Simulation summary

We ran r2SCAN+rVV10 with HSE06 band edges on Ti vacancy in Li3TlTiS4 (P-43m) (remark: further charges may be stable) and found that its (+2/+1) charge transition level above the VBM is 1.46 eV, its (+2/+1) charge transition level below the CBM is 2.14 eV, its (+1/0) charge transition level above the VBM is 1.54 eV, its donor ionization energy (+1/0) is 2.06 eV, its (0/−2) charge transition level above the VBM is 2.41 eV and its (0/−2) charge transition level below the CBM is 1.20 eV.
When a missing Si atom in Al₂Ru₃Si₃ (P1̄, no. 2) (2i site at (0.27, 0.03, 0.52)) is calculated with HSE06 hybrid DFT, the acceptor ionization energy (0/−1) is 0.00 eV, the (0/−1) charge transition level below the CBM is 0.60 eV, the (−1/−2) charge transition level above the VBM is 0.00 eV, the (−1/−2) charge transition level below the CBM is 0.60 eV, the (−2/−3) charge transition level above the VBM is 0.02 eV and the (−2/−3) charge transition level below the CBM is 0.58 eV.
We ran r2SCAN meta-GGA on a H–N defect pair (Hᵢ–N_O) in α-quartz germanium(IV) oxide (P3₁21, no. 152) and found that its (+2/+1) charge transition level above the VBM is -0.92 eV and its (+1/0) charge transition level above the VBM is 0.62 eV.
When substitutional F on the O site in lanthanum copper oxyselenide (P4/nmm, no. 129) is calculated with HSE06 hybrid DFT (remark: further charges may be stable), the (+1/0) charge transition level above the VBM is 2.69 eV and the donor ionization energy (+1/0) is 0.02 eV.